Simulation summary

* N replacing O near the interface of an amorphous HfO2 layer on amorphous InGa3Zn2O8, at a depth of 0.6 Å in amorphous InGa3Zn2O8 from interface 1: DFT-HSE06 (remark: one site in one model; a metastable level; the glass itself may hold the carrier; includes a wider rearrangement of the stack; this method missed its lab check) transition level above valence band of amorphous InGa3Zn2O8 (+4/+3) 2.03 eV
* Zn replacing Al near the interface of an amorphous Al2O3 layer on amorphous InGa3Zn2O8, distance to interface 1 = 1.5 Å, in a-Al2O3, O coordination number 4: HISS (remark: one site in one model; the same calculation in HSE06 missed its lab check) transition level above valence band of amorphous InGa3Zn2O8 (0/-1) 1.18 eV